LiAlCr4Te8 (lithium aluminum chromium telluride) [F-43m] / r2SCAN+rVV10 / K0 51 GPa
filled skutterudite ThPt4Ge12 / r2SCAN / K0 125 GPa
Sr-Cu-In compound Sr4CuIn3 [Pmm2] / r2SCAN / K0 26 GPa
La2AgPdO6 (lanthanum silver palladium oxide) [P-1] / r2SCAN / K0 149 GPa
La9In3O2 [P-3m1] / r2SCAN / K0 51 GPa
Mo-Fe-Ni compound MoFe2Ni [I-4m2] / r2SCAN / K0 201 GPa
Ba-Sr-Pt compound BaSr4Pt [C2/c] / r2SCAN / K0 13 GPa
AgIn2Ga [P4/mmm] / r2SCAN / K0 58 GPa
InAlSn2 [P4/mmm] / r2SCAN / K0 47 GPa
Hf4C3 (hafnium carbide) [R-3m] / r2SCAN / K0 183 GPa
LaPd2Cu3 [Cmmm] / r2SCAN / K0 127 GPa
Zr-Ru-Rh compound Zr4RuRh [P4/mmm] / r2SCAN / K0 142 GPa